Simulation summary

| formula | space group | functional | remark | result |
|---|---|---|---|---|
| monoclinic WSTe | Pm, no. 6 | r2SCAN+D3(BJ) | - | mean atomic volume 22.4 Å^3/atom |
| monoclinic NaTl2TaO4 | Cm, no. 8 | N12 | - | effective mass of electrons 0.66 m₀ |
| CsNaS | R-3m | TASK | - | theoretical direct band gap 4.783 eV |
| TiPtCu | P4/nmm | PET-MAD-S 1.6 (machine-learned potential) | - | second-order elastic constant C44 66.70 GPa; ν (Hill average) 0.368 |
| trigonal InGa3Sb4 | P3m1, no. 156 | PET-MAD-S 1.6 (machine-learned potential) | - | mean atomic volume 30.4 Å^3/atom |
| monoclinic ScAlSi2O7 | C2, no. 5 | SG4 | - | hole effective mass (harmonic mean over directions) 2.460 m₀ |
| monoclinic Mg3Zn3S2Te2Se2 | Cm, no. 8 | PBEsol | doubtful | static ε_r 9.3 |
| cubic Ti2VW | Fm-3m, no. 225 | optPBE-vdW | - | net magnetization 0.62 μB/atom |
| monoclinic ZrSe2 | P2_1/m, no. 11 | PET-OMAD-S (machine-learned potential) | - | Hill-averaged shear modulus G_H 32.03 GPa; aggregate Young's modulus Y (VRH) 83.19 GPa; ν (Hill average) 0.298; polycrystalline longitudinal sound velocity 4.249 km s⁻¹; polycrystalline shear wave velocity 2.277 km s⁻¹; elastic-constant Debye temperature T_D 268.9 K |
| monoclinic CaGaAlSe2S2 | P2_1, no. 4 | r2SCAN | - | density 3.474 g/cm³; average nearest-neighbor distance ⟨d_NN⟩ 2.378 Å; a 6.971 Å; b-axis lattice constant 7.646 Å; lattice constant c 6.977 Å; conventional unit cell angle β 112.7 degrees |
| hexagonal Ti2NbMoN4 | P-6m2, no. 187 | rev-vdW-DF2 | doubtful: it includes the strain energy of another functional's geometry | E_f -1.38 eV per atom |
| ZnSiS3 | R-3 | PBEsol+D3(BJ) | - | E_f -0.73 eV per atom |